Sn2Ni2Sb in P2_1/m
functional: r²SCAN
enthalpy of formation: -0.06 eV/atom

Ni8Pd6PtFe in Cmmm
functional: SevenNet-l3i5 (machine-learned potential)
enthalpy of formation: -0.02 eV/atom

Ni3Co3Fe in P6_3/m
functional: r²SCAN
enthalpy of formation: -0.06 eV/atom

Lu4Na4SeS7 in R3m
functional: HSE
enthalpy of formation: -1.98 eV/atom

Cu4ScMg in F-43m
functional: MS1
remark: doubtful: it includes the strain energy of another functional's geometry
enthalpy of formation: -0.27 eV/atom

CuNi3Fe2 in P4/mmm
functional: PET-OMat-S (machine-learned potential)
enthalpy of formation: -0.03 eV/atom

Zr2HfS2Te3Se in Cm
functional: MACE-MPA-0 (machine-learned potential)
remark: doubtful: it includes the strain energy of another functional's geometry
enthalpy of formation: -1.17 eV/atom

Mn6SiGe3 in R3m
functional: r²SCAN
enthalpy of formation: -0.10 eV/atom